Compound	Symmetry	System	Theory	Remark	Result
monoclinic hafnium oxide	P21/c	C–Ba complex (C_O–Ba_Hf)	hybrid DFT (HSE06)	-	binding energy (positive if they attract) (Ba_Hf(-2) + C_O(+3) → Ba_Hf–C_O(+1)) 2.98 eV
rhombohedral lanthanum aluminate	R-3c	H–H complex (H_i–H_i)	PBE0	-	binding energy (positive if they attract) (H_i(-1) + H_i(-1) → H_i–H_i(-2)) -0.29 eV
α-quartz germanium dioxide	P3121	Y–P complex (Y_Ge–P_Ge)	hybrid DFT (HSE06)	Y_Ge can rearrange into a lower defect	binding energy (positive if they attract) (Fermi level at mid-gap) 1.35 eV
theta-Al2O3	C2/m	Hf on Al's site next to a vacancy of O	DFT (r2SCAN)	-	binding energy (positive if they attract) (Hf_Al(+1) + v_O(0) → Hf_Al–v_O(+1)) 0.03 eV; binding energy (positive if they attract) (Hf_Al(0) + v_O(0) → Hf_Al–v_O(0)) 1.18 eV; binding energy (positive if they attract) (Hf_Al(-1) + v_O(0) → Hf_Al–v_O(-1)) 1.32 eV
m-zirconia	-	N–Ca complex (N_O–Ca_Zr)	DFT (r2SCAN)	-	binding energy (positive if they attract) (Ca_Zr(-2) + N_O(+4) → Ca_Zr–N_O(+2)) 2.28 eV; binding energy (positive if they attract) (Ca_Zr(-2) + N_O(-1) → Ca_Zr–N_O(-3)) -0.64 eV
4H-silicon carbide	P63mc	B–Al complex (B_C–Al_Si)	hybrid DFT (HSE06)	-	binding energy (positive if they attract) (Fermi level at the valence band's top) 1.29 eV; binding energy (positive if they attract) (Fermi level at mid-gap) -0.68 eV; binding energy (positive if they attract) (Fermi level at the conduction band's bottom) -1.02 eV; binding energy (positive if they attract) (between neutral defects) 1.06 eV
h-boron nitride	-	vacancy–C complex (Va_N–C_N)	hybrid DFT (HSE06)	-	binding energy (positive if they attract) (Fermi level at the valence band's top) 0.20 eV; binding energy (positive if they attract) (Fermi level at the conduction band's bottom) -0.51 eV
C (carbon)	Fd-3m	P–P complex (P_C–P_C)	hybrid DFT (HSE06)	P_C–P_C(0) is lower with its parts further apart	binding energy (positive if they attract) (between neutral defects) -0.01 eV
2H-molybdenum disulfide	P63/mmc	H–H complex (H_i–H_i)	hybrid DFT (HSE06)	-	binding energy (positive if they attract) (Fermi level at the valence band's top) 0.38 eV
diamond-cubic germanium	-	In–Al complex (In_Ge–Al_Ge)	DFT (r2SCAN)	-	binding energy (positive if they attract) (Al_Ge(-1) + In_Ge(-1) → Al_Ge–In_Ge(-2)) -0.70 eV